Computed values

formula & space group & theory & bulk modulus [GPa] \\
\hline
Rb$_{4}$CuCdSnSb & No. 51 & r²SCAN & 15 \\
Hf$_{4}$C$_{3}$Br$_{2}$ & No. 164 & r²SCAN & 60 \\
CsI2Cl5 & P21 & r²SCAN+rVV10 & 12 \\
GeSi$_{8}$As$_{7}$ & No. 10 & r²SCAN & 33 \\
ZnNi$_{2}$SeO$_{6}$ & No. 8 & r²SCAN+U & 107 \\
NH3OF4 & P1 & r²SCAN+rVV10 & 16 \\
Na2CuAsSe2S2 & C2 & r²SCAN & 29 \\
Pr$_{2}$CuSn$_{4}$ & No. 62 & PBEsol & 70 \\